Computed values

Within r²SCAN, Be2 Cu1 In1 S4 (space group I-42m) is found to have a formation energy from the elements of -0.88 eV/atom. Within r²SCAN+rVV10, the (101) surface of AgHg2InTe4 (space group I-42m) (remark: perhaps lowered by a distortion) is found to have a surface formation energy of 0.33 J/m^2. Al5 Mn1 Ru6 (space group Cmmm) was studied in r²SCAN, where its largest atom-resolved magnetic moment equals 3.02 μB, its magnetization equals 0.00 T, its absolute DOS spin polarization at EF equals 0.00 % and its energy gain of the FM state over the most stable alternative spin configuration equals -15 meV per magnetic atom. ordered InAs0.25P0.75 (space group Amm2) was studied in r²SCAN+rVV10, where its calculated Eg (direct) equals 0.76 eV. Pt3 Y4 Zn1 (space group Pmm2) was studied in r²SCAN, where its incompressibility equals 96 GPa. Within r²SCAN+rVV10, GeF2 (germanium difluoride) (space group P212121) is found to have a calculated energy band gap of 4.42 eV. Fe1 Ga1 O4 Zn1 (space group Imma) was studied in r²SCAN, where its incompressibility equals 190 GPa. Within r²SCAN, Fe3 Si2 V1(11-2) (space group C2/m) is found to have a surface formation energy of 2.25 J/m^2. Within r²SCAN+rVV10, Na1 Sb1 Sn1 Te3 (space group C2/m) is found to have a rigidity modulus of 23 GPa and an E of 58 GPa. Cs1 Ge1 S5 Ta1 (space group P-1) was studied in r²SCAN, where its theoretical density equals 4.12 g/cm^3, its decomposition energy ΔEd (compound minus competing phases) equals -14 meV atom⁻¹ and its E_coh equals 4.41 eV/atom. Experimentally, Cs1 Ge1 S5 Ta1 (P-1) has a density of 4.363 g/cm³ (triclinic, calculated from X-ray cell). Ga20 O48 Os1 Sc11 (space group P1) was studied in HSE06, where its calculated Eg (direct) equals 2.99 eV. AgIn2AsS2 (space group I-4m2) was studied in r²SCAN+rVV10, where its volume equals 25.5 Å3/atom. Nd2MgSnO6 (space group P21/c) was studied in HSE06 (remark: 4f levels left out), where its calculated energy band gap equals 5.91 eV. VMo4Ge3 (space group I4/mcm) was studied in r²SCAN (remark: the magnetic order is undecided), where its largest atom-resolved magnetic moment equals 0.37 μB, its magnetization equals 0.00 T, its absolute DOS spin polarization at EF equals 0.00 % and its energy gain of the FM state over the most stable alternative spin configuration equals 0.0 meV per magnetic atom. The (100) surface of Ba3AlO5 (space group I4/mcm) was studied in r²SCAN+rVV10, where its surface formation energy equals 0.90 J/m^2. Sc5Si4 (space group Pnma) was studied in r²SCAN (remark: the magnetic order is undecided), where its net magnetization equals 0.15 Bohr magnetons per atom. Ca2Ni3Ge2 (space group Pmma) was studied in r²SCAN, where its theoretical density equals 5.36 g/cm^3, its decomposition energy ΔEd (compound minus competing phases) equals -5 meV atom⁻¹, its E_coh equals 4.20 eV/atom and its density of states at the Fermi level equals 0.55 per eV per atom. Al4 Au4 Ba1 (space group I4/m) was studied in r²SCAN, where its theoretical density equals 9.05 g/cm^3, its decomposition energy ΔEd (compound minus competing phases) equals -1 meV atom⁻¹, its E_coh equals 3.97 eV/atom and its density of states at the Fermi level equals 0.18 per eV per atom. Within r²SCAN, Bi1 Ca2 F2 (space group I4/mmm) is found to have a theoretical density of 5.36 g/cm^3, a decomposition energy ΔEd (compound minus competing phases) of -10 meV atom⁻¹, an E_coh of 4.58 eV/atom and a density of states at the Fermi level of 0.12 per eV per atom. CaCdO2 (space group P4/mmm) was studied in r²SCAN+rVV10, where its theoretical density equals 5.80 g/cm^3, its decomposition energy ΔEd (compound minus competing phases) equals 2 meV atom⁻¹ and its E_coh equals 4.62 eV/atom. Within r²SCAN, NbMoB (space group Cmcm) is found to have a theoretical density of 8.59 g/cm^3, a decomposition energy ΔEd (compound minus competing phases) of 42 meV atom⁻¹, an E_coh of 6.62 eV/atom and a density of states at the Fermi level of 0.37 per eV per atom. Within the study of doping limits (r²SCAN, against HSE06's band edges), C4 Ga4 Si1 (space group P63mc) is found to have an n-type doping limit (E_CBM − EF) of 1.16 eV, a p-type pinning energy relative to the VBM of 1.06 eV and a larger of the n-type and p-type doping limits of 1.16 eV. ordered CuBSe0.5S1.5 (space group C2) was studied in r²SCAN+rVV10, where its formation energy from the elements equals -0.39 eV/atom. N2 Zr5(201) (space group C2/c) was studied in r²SCAN, where its work function Φ equals 2.93 eV.